First-principles data

We ran MS1 on PbN3Br in P2_1/m and found that its onset of strong absorption (10 per μm) is 3.306 eV, its reflectance at 589 nm is 19.71 %, its refractive index at 589 nm is 2.597, its extinction coefficient at 589 nm is 0.000, its refractive index at 193 nm is 1.453 and its extinction coefficient at 193 nm is 1.587.
We ran optB86b-vdW+U+SOC on NdPt2Si2 in I4/mmm and found that its density of states within about 0.2 eV of the Fermi level is 0.650 states/eV per atom, its largest spin moment on one atom is 2.831 μB and its largest orbital moment on one atom, in size is 1.601 μB.
When Be6CdHgSe8 in F-43m is calculated with DFT (PBEsol), the hole mass (harmonic mean over directions) is 0.365 m_e, the shear modulus (Hill average) is 33.97 GPa, the Young's modulus (Hill average) is 87.91 GPa, the elastic constant C11 is 104.6 GPa and the elastic constant C12 is 54.29 GPa.
When Ti4Se7Te in P3m1 is calculated with rVV10, the formation energy is -1.03 eV/atom.
When HfAgSiAs in P4/nmm is calculated with DFT (PBEsol), the calculated band gap is 0.00 eV.
When MnFePtNi in Pmmm is calculated with DFT (PBEsol), the net magnetic moment is 0.00 μB/atom.
We ran r²SCAN0 on SeO2 in P212121 and found that its calculated band gap is 5.74 eV.
We ran PET-OMat-S (machine-learned potential) on TiFeSi2 in Fm-3m (remark: doubtful: the cell is unstable against strain in DFT) and found that its elastic constant C11 is 125.4 GPa, its elastic constant C12 is 155.2 GPa and its elastic constant C44 is -82.77 GPa.
When Sc6PAs5 in C2/m is calculated with DFT (PBEsol), the density of states within about 0.4 eV of the Fermi level is 0.154 states/eV per atom.
When orthorhombic lanthanum copper oxide (biaxially strained by -1.5% in the (001) plane) is calculated with PBEsol+DMFT, the largest lasting moment of a d shell in the paramagnet is 0.798 μB and the largest instantaneous moment of a d shell is 0.921 μB.
We ran hybrid DFT (HSE06) on BaSr2MgTe4 in P2/m (P2/m configuration, 46% heteroatomic pairs) and found that its calculated band gap is 2.06 eV.
When Ca2AuO2Cl in R-3m (biaxially strained by -2% in the (0001) plane) is calculated with DFT (PBEsol), the mean electron effective mass is 0.53 m_e.